Calculated properties

[HSE06] (100)-oriented Ga₃ZnCa surface in I4mm, No. 107, 4.1-Å-thick slab: calculated band gap = 0.0 eV